Calculated properties

Sr$_4$SeTe$_3$ [No. 65] (keeping the Ba$_4$SeTe$_3$ lattice) was studied in GGA-PBEsol, where its lowest zone-center optical phonon frequency (negative if imaginary) equals 48.70 cm⁻¹.